Computed values

* Li$_2$Y$_3$CuGe$_3$ in R3m, #160: DFT-r2SCAN density 5.30 g/cm³, cohesive energy 4.15 eV/atom, states at Fermi level 0.157 per eV per atom
* Ta$_2$CoB$_2$ in Immm, #71: DFT-r2SCAN shear modulus 210.4 GPa, Young's modulus 512 GPa
* PdO in Fm$\bar{3}$m, #225: DFT-r2SCAN largest atomic moment 0.98 μB, magnetisation 0.00 T, lead of parallel spins over the best other order -153 meV per magnetic atom
* CeCu3Co4O12 in Im-3: r2SCAN+U density 6.89 g/cm³, energy above competing phases 28 meV/atom, states at Fermi level 0.35 per eV per atom
* CsLa2I5 in I4/mcm, compare: mixture: PBE against the same mixture energy in PBE above the mixture of its competing phases 42 meV per atom
* LiIrNbO$_6$ in P4$_2$nm, #102: DFT-r2SCAN formation energy -1.79 eV/atom
* NaH in Fm$\bar{3}$m, #225: DFT-r2SCAN density 1.45 g/cm³, energy above competing phases -288 meV/atom, cohesive energy 1.99 eV/atom; vs experimental value: density 1.4 g/cm³ (rock-salt), cohesive energy 1.98 eV per atom
* NaMnCl$_4$ in P2$_1$/c, #14: r2SCAN+U+rVV10 largest atomic moment 3.78 μB, magnetisation 0.34 T, lead of parallel spins over the best other order 2 meV per magnetic atom